Computed values

We ran r2SCAN on AgKPO4 in #15 and found that its ρ is 4.02 g/cm^3, its ΔE vs. competing phases is 69 meV/atom and its cohesive energy is 4.39 eV per atom.
When TiBH in P6$_{3}$/mmc, #194 is calculated with PBE, the ρ is 4.19 g/cm^3, the ΔE vs. competing phases is 15 meV/atom, the cohesive energy is 5.36 eV per atom and the DOS at the Fermi level is 0.18 per eV per atom.
When Sc4Ni3Al5 in Pm is calculated with PBE, the ρ is 4.03 g/cm^3, the ΔE vs. competing phases is 52 meV/atom, the cohesive energy is 4.55 eV per atom and the DOS at the Fermi level is 0.66 per eV per atom.
When MnReBa$_{2}$H$_{6}$ in Fm$\bar{3}$m, #225 is calculated with r2SCAN, the formation energy per atom is -0.21 eV per atom.
When strontium tetrachloroaluminate (SrAl$_{2}$Cl$_{8}$) in C2/c, #15 is calculated with r2SCAN+rVV10, the ρ is 2.26 g/cm^3, the ΔE vs. competing phases is -8 meV/atom and the cohesive energy is 3.97 eV per atom.
We ran r2SCAN on Ga$_{7}$Au$_{2}$Tb in I4/mmm, #139 (remark: 4f moments left out) and found that its net magnetic moment μ is 0.00 Bohr magnetons per atom.
We ran r2SCAN+rVV10 on FeCsPO$_{4}$ in Pnma, #62 and found that its largest site-resolved magnetic moment is 3.23 μB, its net magnetization is 0.00 T and its magnetic energy difference ΔE = E$_{other}$ − E$_{FM}$ (lowest-energy other order) is -8 meV per magnetic atom.
When Be$_{3}$PN in I2$_{1}$2$_{1}$2$_{1}$, #24 is calculated with r2SCAN, the mean atomic volume is 9.5 Å3/atom.
We ran PBE on LuIrIn5 in P4/mmm and found that its formation energy per atom is -0.29 eV per atom.
When rhombohedral LaFeO3 in R-3c is calculated with r2SCAN+rVV10, the ρ is 6.73 g/cm^3 and the cohesive energy is 6.39 eV per atom. Measurements on LaFeO3 (perovskite, Pnma) find a density of 6.631 g/cm³ (from unit-cell volume).
When Li2MgBr4 in I-42m is calculated with r2SCAN, the formation energy per atom is -1.69 eV per atom.
When VCoCuBa$_{3}$O$_{8}$ in Cm, #8 is calculated with r2SCAN, the formation energy per atom is -2.38 eV per atom.